Calculated properties

Calculations on the band of the C-H stretch of CH bonded to two C and Ru (5 modes per cell) at the reacting site after the step RuCp2 → Ru(C5H5)* + C5H5* on clean W(110) (1.1 nm² per periodic cell) with r²SCAN+rVV10 (remark: such values missed their lab check in r2SCAN+rVV10; the product may have lower forms) yield a ν̃_harm of the band's lowest-wavenumber component of 3205 cm^-1 and a harmonic vibrational frequency of the band's highest mode of 3238 cm^-1.

Calculations on the band of the antisymmetric deformation of CH3 bonded to C (2 modes per cell) at the reacting site before the step O-Ru(EtCp)* + N2H4 → O-Ru(NHNH2)* + EtCpH (earlier: Ru(EtCp)(dmpd) binds at O-H and loses dmpd as Hdmpd; dmpd = 2,4-dimethylpentadienyl) on α-cristobalite SiO₂(101) surface with 4.9 single silanol groups per nm² (1.6 nm² per periodic cell) with r²SCAN+rVV10 (remark: such values missed their lab check in r2SCAN+rVV10) yield a ν̃_harm of the band's lowest-wavenumber component of 1486 cm^-1, a harmonic vibrational frequency of the band's highest mode of 1499 cm^-1, an ω_harm for an E-field along the surface normal of 1488 cm^-1 and a ν̃_harm for in-plane polarised light of 1499 cm^-1.